Calculated properties

| formula | space group | system | theory | remark | result |
|---|---|---|---|---|---|
| olivine-type Mg2SiS4 | Pnma | S vacancy, site 8d at 0.17 0.52 0.25, in the growth that favours it most | r2SCAN with HSE06 band edges | further charges may be stable | formation energy with Fermi level in mid gap 2.06 eV |
| NaLaGa4S8 | Fddd | N on S's site, site 32h at 0.0 0.34 0.5 | DD-RSH-CAM | - | transition level above valence band (0/-1) 1.66 eV; transition level below conduction band (0/-1) 2.17 eV |
| alpha-Al2O3 | R-3c, No. 167 | La–vacancy defect pair (La_Al–v_Al) | DFT-r2SCAN | La_Al–v_Al(0) can rearrange into a lower defect; the host may rearrange around La_Al–v_Al(0); La_Al–v_Al can rearrange into a lower defect; v_Al can rearrange into a lower defect | binding energy (positive if they attract) (La_Al(0) + v_Al(0) → La_Al–v_Al(0)) 2.12 eV |
| AgBS2 | R3c | - | DFT-r2SCAN | - | energy above hull 0.0 meV/atom; cohesive energy 4.11 eV/atom; density 3.58 g/cm³ |
| Cu3In3SiSe8 | P-4 | (102) surface, ending in Se over Cu and CuSiSe, from the bulk band edges | r2SCAN+rVV10 | - | electron affinity 4.74 eV |
| RuAl1−xGax (x = 0.5) | Pm-3m, No. 221 | random-alloy phase | DFT-r2SCAN | - | mixing energy -6.0 meV/atom; interaction parameter -0.048 eV per shared site; density 9.28 g/cm³; volume above Vegard's law -0.1 % |
| Sr2B2O5 | P21/c | - | DFT-r2SCAN | - | formation energy -3.03 eV per atom |
| Hf2Pt2InSb | I-42d | (001) surface, ending in Hf2InSb over 2 Pt, from the bulk band edges | DFT-HSE06 | - | ionization energy 4.52 eV |
| Ti3SiC | Cmcm, No. 63 | (010) facet, terminated by 2 Si over 2 Ti and, on the other side, terminated by 2 Ti over Ti | DFT-r2SCAN | - | mean surface energy 2.57 J/m²; mean tensile surface stress averaged over directions 0.7 N/m |
| Hf2ZrPtAu2Al3 | Amm2, No. 38 | (010) facet, terminated by Hf over Au | DFT-r2SCAN | - | outer atoms move out from slab middle (Hf) -0.23 Å |
| Ba2NiF6 | I4/mmm | (001) surface, ending in half a plane of Ba over 2 F, from the bulk band edges | r2SCAN+U | - | ionization energy 3.87 eV |
| LiRuIn2 | Fm-3m | (111) surface, ending in half a plane of Li over In | DFT-r2SCAN | - | surface energy 0.94 J/m² |
| LaRu4Sb12 | Im-3 | (100) surface, ending in 4 Sb over 4 Ru | DFT-r2SCAN | - | work function 4.64 eV |
| Tb2Au2In | P4/mbm | neutral Tb vacancy, Tb-rich | DFT-r2SCAN | - | formation energy 3.14 eV |
| HfZrO4 | Pc | La on Hf's site next to Ta on Hf's site, an ordered alloy | DFT-HSE06 | - | binding energy (positive if they attract) (La_Hf(0) + Ta_Hf(+1) → La_Hf–Ta_Hf(+1)) 0.14 eV; binding energy (positive if they attract) (La_Hf(-1) + Ta_Hf(+1) → La_Hf–Ta_Hf(0)) 0.27 eV; binding energy (positive if they attract) (La_Hf(-1) + Ta_Hf(0) → La_Hf–Ta_Hf(-1)) 0.09 eV; binding energy (positive if they attract) (La_Hf(-1) + Ta_Hf(-1) → La_Hf–Ta_Hf(-2)) 0.00 eV |
| TixZr1−xO2 (x = 0.75) | Pbca, No. 61 | random-alloy phase | DFT-HSE06 | - | gaps to the conduction edge at other points (near k = (0.32, 0.04, 0)) 4.28 eV |